{"formula": "InGaZnO₄ in the amorphous state", "case": "Ga atom (bonded to 4 O; 3.81 Å from the defect) at an O vacancy holding one H (charge +1; as H on metal; the missing O was bonded to 1 In and 2 Zn; nearest metals Zn at 2.0 Å, In at 2.1 Å, Zn at 2.3 Å, Ga at 2.8 Å and Ga at 3.0 Å)", "xc": "DFT-r2SCAN", "remark": "not checked against measurements; a learned potential made the glass; without the cell's charged background, about 0.2 eV higher per unit of positive charge; with the core hole its sign may differ", "initial-state contribution to the Ga 1s binding energy shift from the average over Ga atoms in the defect-free film [eV]": 0.43, "initial-state Ga 1s core-level binding energy shift relative to the same atom in the defect-free structure [eV]": 0.05}
{"formula": "Ga₂O₃ in the amorphous state", "case": "Ga atom (bonded to 5 O; 3.42 Å from the defect) at an O vacancy holding one H (charge -1; as H on metal; the missing O was bonded to 3 Ga; nearest metals Ga at 1.6 Å, Ga at 1.6 Å, Ga at 2.1 Å, Ga at 3.3 Å and Ga at 3.4 Å)", "xc": "DFT-r2SCAN", "remark": "not checked against measurements; a learned potential made the glass; metals trap two of the electrons, and in HSE06 such forms are almost never as stable as charge +1; without the cell's charged background, about 0.2 eV higher per unit of positive charge; with the core hole its sign may differ", "initial-state contribution to the Ga 1s binding energy shift from the average over Ga atoms in the defect-free film [eV]": -0.20, "initial-state Ga 1s core-level binding energy shift relative to the same atom in the defect-free structure [eV]": -0.03}
{"formula": "a-In–Ga–Zn–O with cation ratio In:Ga:Zn = 1:4:1", "case": "Ga atom (bonded to 5 O; 3.64 Å from the defect) at an O vacancy holding one H (charge -1; as H on metal; the missing O was bonded to 3 Ga; nearest metals Ga at 1.8 Å, Ga at 2.2 Å, Ga at 2.4 Å, Ga at 2.8 Å and Zn at 3.2 Å)", "xc": "DFT-r2SCAN", "remark": "not checked against measurements; a learned potential made the glass; it may ionize in a larger cell; metals trap two of the electrons, and in HSE06 such forms are almost never as stable as charge +1; without the cell's charged background, about 0.2 eV higher per unit of positive charge; with the core hole its sign may differ", "initial-state contribution to the Ga 1s binding energy shift from the average over Ga atoms in the defect-free film [eV]": -0.21, "initial-state Ga 1s core-level binding energy shift relative to the same atom in the defect-free structure [eV]": -0.30}
{"formula": "a-In–Ga–Zn–O with cation ratio In:Ga:Zn = 1:3:2", "case": "Ga atom (bonded to 4 O; 3.56 Å from the defect) at an O vacancy (charge 0; the missing O was bonded to 1 In, 1 Ga and 1 Zn; nearest metals Zn at 1.7 Å, In at 2.0 Å, Ga at 2.6 Å, Zn at 3.2 Å and Ga at 3.6 Å)", "xc": "DFT-r2SCAN", "remark": "not checked against measurements; a learned potential made the glass; with the core hole its sign may differ", "initial-state contribution to the Ga 1s binding energy shift from the average over Ga atoms in the defect-free film [eV]": -0.12, "initial-state Ga 1s core-level binding energy shift relative to the same atom in the defect-free structure [eV]": 0.05}
{"formula": "amorphous In-Ga mixed oxide with a molar In-to-Ga ratio of 3:1", "case": "Ga atom (bonded to 5 O; 3.83 Å from the defect) at interstitial H (charge -1; as a hydroxyl; nearest metals In at 2.6 Å, Ga at 2.6 Å, In at 2.8 Å, In at 2.8 Å and In at 3.1 Å)", "xc": "DFT-r2SCAN", "remark": "not checked against measurements; a learned potential made the glass; it may ionize in a larger cell; metals trap two of the electrons, and in HSE06 such forms are almost never as stable as charge +1; includes a lasting rearrangement of the glass; without the cell's charged background, about 0.2 eV higher per unit of positive charge; with the core hole its sign may differ", "initial-state contribution to the Ga 1s binding energy shift from the average over Ga atoms in the defect-free film [eV]": -0.27, "initial-state Ga 1s core-level binding energy shift relative to the same atom in the defect-free structure [eV]": -0.19}